DFT results

- low quartz (SiO₂), interstitial iron atom, net spin 3 μB at charge +1 and 4 μB at charge 0, in a metastable form at charge +1: HISS mass-weighted displacement ΔQ between charge states +1 and 0 14.44 amu^½ Å, ΔR_max between charge states +1 and 0 1.44 angstrom
- wurtzite GaN (P63mc), Li on Ga's site, net spin 1 μB at charge -1 and 0 μB at charge -2: HISS mass-weighted displacement ΔQ between charge states -1 and -2 1.93 amu^½ Å, ΔR_max between charge states -1 and -2 0.28 angstrom
- monoclinic HfO₂, rhenium substitutional on hafnium, net spin 1 μB at charge +2 and 2 μB at charge +1: DFT (r2SCAN) mass-weighted displacement ΔQ between charge states +2 and +1 1.96 amu^½ Å, ΔR_max between charge states +2 and +1 0.09 angstrom
- c-Si, gallium–vacancy pair, net spin 0 μB at charge +1 and 1 μB at charge 0: HISS mass-weighted displacement ΔQ between charge states +1 and 0 3.17 amu^½ Å, ΔR_max between charge states +1 and 0 0.32 angstrom
- 4H-SiC, beryllium substitutional on silicon, on the hexagonal site of Si, net spin 1 μB at charge -1 and 0 μB at charge -2: DFT (r2SCAN) mass-weighted displacement ΔQ between charge states -1 and -2 1.03 amu^½ Å, ΔR_max between charge states -1 and -2 0.22 angstrom
- beta-Si₃N₄, nitrogen vacancy, on the N site with 3 Si neighbours at a mean 1.74 Å, net spin 1 μB at charge -2 and 0 μB at charge -3: DFT (r2SCAN) mass-weighted displacement ΔQ between charge states -2 and -3 1.62 amu^½ Å, ΔR_max between charge states -2 and -3 0.14 angstrom
- InGaZnO₄ (P2/m), selenium substitutional on oxygen, with its cations ordered, on the O site with 1 Ga + 3 In neighbours at a mean 2.15 Å, net spin 0 μB at charge +4 and 1 μB at charge +3: hybrid DFT (HSE06) (remark: it has rearranged away from the named sites; one charge is never the lowest (negative U); an unsure charge correction) mass-weighted displacement ΔQ between charge states +4 and +3 4.82 amu^½ Å, ΔR_max between charge states +4 and +3 0.34 angstrom